First-principles data

Q: What does HSE06 on r2SCAN geometries give for an O atom (bonded to 3 Ga; 2.77 Å from the defect) at an O vacancy (charge 0; the missing O was bonded to 2 Ga and 2 Zn; nearest metals Ga at 1.5 Å, Zn at 1.8 Å, Zn at 1.9 Å, Ga at 2.4 Å and Zn at 3.5 Å) in InGaZnO$_{4}$ quenched into the amorphous state at 3 K ps⁻¹ (remark: such values missed their lab check; a learned potential made the glass)?
A: The quadrupole coupling C_Q of ¹⁷O is 6.55 MHz.